First-principles data

wurtzite GaP [P63mc], +1% uniaxial strain along [11-20]
functional: GGA-PBEsol
remark: doubtful
mean clamped-ion dielectric constant: 10.40
isotropically averaged refractive index n(λ → ∞): 3.226
experimental value: unstrained GaP (F-43m): refractive index 3.31 (typical value); unstrained GaP (cubic, F-43m): electronic permittivity 9.1

ScBiAl2O6 [R3]
functional: MACE-MPA-0 (machine-learned potential)
mean atomic volume: 11.3 A^3/atom

NiPt3Pd2Au2 [Fmm2], ε_biax = +2.25% in the (010) plane
functional: AM05
net magnetic moment μ: 0.18 μ_B/atom

CoNiSi2 [Pmm2], uniaxial strain ε = -1.5% along [001]
functional: GGA-PBE
calculated band gap: 0.00 eV

ZrN [Fm-3m], on the lattice of TiN
functional: vdW-DF-cx
C44: 127.5 GPa
ν (Hill average): 0.325
longitudinal wave velocity of the polycrystalline aggregate: 10.30 km s⁻¹
polycrystalline transverse sound velocity: 5.248 km s⁻¹
Debye temperature (elastic): 828.6 K
experimental value: unstrained ZrN (B1, Fm-3m): Debye temperature 515 K (calorimetric, computed per mole of metal atoms only, low-temperature specific heat)

VTiGe2Si2 [F222]
functional: GGA-PBEsol
density: 5.927 g/cm³
mean nearest-neighbour distance: 2.539 Å
unit-cell edge length a: 4.773 Å
b: 8.239 Å
unit-cell parameter c: 8.556 Å
average V-site bond length (10 nearest neighbors): 2.671 Å

WMo2 [Fmmm], +3% uniaxial strain along [001]
functional: GGA-PBEsol
electronic DOS in a window of about ±0.2 eV centered on the Fermi energy: 0.580 states/eV per atom
average Fermi velocity: 7.257 10⁵ m/s
strain energy: 13.03 meV/atom
uniaxial normal stress (compression negative): 9.522 GPa

GaPNSb [P3m1]
functional: SevenNet-0 (machine-learned potential)
remark: doubtful: it relaxed to a cell whose proportions differ from the given one's by over 8%
bulk elastic modulus: 42 GPa